DFT-r2SCAN run on Hf2Si (I4/mcm) finished: magnetic moment = 0.00 Bohr magnetons per atom
r2SCAN+D4 run on BiSbO4(OH)2 (P1) finished: magnetic moment = 0.00 Bohr magnetons per atom
r2SCAN+rVV10 run on AgCuInGaS₄ (I4̄) finished: magnetic moment = 0.00 Bohr magnetons per atom
r2SCAN+rVV10 run on KBa2Si (Cmcm) (remark: the magnetic order is undecided) finished: magnetic moment = 0.17 Bohr magnetons per atom
DFT-r2SCAN run on Ni₃CoO₆ (Ia3̄) finished: magnetic moment = 0.30 Bohr magnetons per atom
DFT-r2SCAN run on CaMg₉Si₁₀As₂₀ (P2₁) finished: magnetic moment = 0.00 Bohr magnetons per atom
r2SCAN+rVV10 run on Ti2Ru4SnGe (I41/amd) finished: magnetic moment = 0.00 Bohr magnetons per atom
DFT-r2SCAN run on Hf₄CN (P3̄m1) (remark: the magnetic order is undecided) finished: magnetic moment = 0.09 Bohr magnetons per atom
r2SCAN+rVV10 run on FeSe₂ (Pbca) finished: magnetic moment = 0.00 Bohr magnetons per atom
DFT-r2SCAN run on YNi₄Zn (F4̄3m) finished: magnetic moment = 0.00 Bohr magnetons per atom
DFT-r2SCAN run on Hf₄ReOs₃ (Im3̄m) finished: magnetic moment = 0.00 Bohr magnetons per atom
r2SCAN+rVV10 run on monoclinic MoO₂ finished: magnetic moment = 0.00 Bohr magnetons per atom
r2SCANh run on Ga15TiSn7IrO40 (P1) finished: magnetic moment = 0.00 Bohr magnetons per atom
DFT-r2SCAN run on TiTaO₃(PO₄) (Pc) finished: magnetic moment = 0.00 Bohr magnetons per atom
r2SCAN+rVV10 run on ZnBe3Se4 (Amm2) finished: magnetic moment = 0.00 Bohr magnetons per atom
r2SCAN+rVV10 run on K₂NaYF₆ (P2₁/c) finished: magnetic moment = 0.00 Bohr magnetons per atom
r2SCAN+rVV10 run on Cs₂InAlTe₄ (C2) finished: magnetic moment = 0.00 Bohr magnetons per atom
DFT-r2SCAN run on EuTa₇O₁₉ (P6̄c2) (remark: the magnetic order is undecided) finished: magnetic moment = 0.22 Bohr magnetons per atom
DFT-r2SCAN run on Sc₃HfC₂ (R3̄m) (remark: the magnetic order is undecided) finished: magnetic moment = 0.00 Bohr magnetons per atom
DFT-r2SCAN run on LuNi3B2 (P6/mmm) finished: magnetic moment = 0.00 Bohr magnetons per atom
DFT-r2SCAN run on K₂Si₄O₉ (I4̄) finished: magnetic moment = 0.00 Bohr magnetons per atom
DFT-HSE06 run on spinel CoCr₂O₄ (Fd3̄m) finished: magnetic moment = 0.43 Bohr magnetons per atom [measured: saturation moment per atom 0.0257 μB (spinel, 0 K)]
rev-vdW-DF2 run on CaZnPbAs₂ (P3̄m1) finished: magnetic moment = 0.00 Bohr magnetons per atom
r2SCAN+rVV10 run on BiSc₂SbO₈ (P2) finished: magnetic moment = 0.00 Bohr magnetons per atom
DFT-r2SCAN run on Zr₂CSb₂ (P6₃/mmc) finished: magnetic moment = 0.00 Bohr magnetons per atom
r2SCAN+rVV10 run on Pt₂SiP₂Se (Pca2₁) finished: magnetic moment = 0.00 Bohr magnetons per atom
r2SCAN+rVV10 run on P₁₅S₂ (P2₁/c) finished: magnetic moment = 0.00 Bohr magnetons per atom
DFT-HSE06 run on BiP₉ (P2₁/c) finished: magnetic moment = 0.00 Bohr magnetons per atom
DFT-HSE06 run on BeGaSiN3 (P21) finished: magnetic moment = 0.00 Bohr magnetons per atom
DFT-r2SCAN run on ScFeSi (Pnma) finished: magnetic moment = 0.00 Bohr magnetons per atom
DFT-r2SCAN run on TaN (Pm3̄m) finished: magnetic moment = 0.00 Bohr magnetons per atom
r2SCAN+rVV10 run on Mg₂InAl₃Te₄Se₄ (P2) finished: magnetic moment = 0.00 Bohr magnetons per atom